Formula & Symmetry & System & Functional & Remark & Result \\
\hline
rhombohedral ordered PbZr₀.₅Ti₀.₅O₃ & R3m & substitutional Ba on the Ti site (Ba_Ti) & r2SCAN meta-GGA & this charge state isn't settled & nearest-neighbor Ba-O distance (charge state 0) 2.46 angstrom; off-center displacement of Ba (charge state 0) 0.73 angstrom; nearest-neighbor Ba-O distance (charge state -2) 2.38 angstrom; off-center displacement of Ba (charge state -2) 0.41 angstrom \\
ferroelectric LiTaO₃ & - & substitutional Ba on the Ta site (Ba_Ta) & DD-RSH-CAM & - & nearest-neighbor Ba-O distance (charge state +3) 2.51 angstrom; off-center displacement of Ba (charge state +3) 0.39 angstrom; nearest-neighbor Ba-O distance (charge state +1) 2.41 angstrom; off-center displacement of Ba (charge state +1) 0.47 angstrom; nearest-neighbor Ba-O distance (charge state -1) 2.39 angstrom; off-center displacement of Ba (charge state -1) 0.63 angstrom \\